First-principles data

PBEsol+DMFT run on MnPd2Sn (Fm-3m) finished: theoretical E_g = 0.00 eV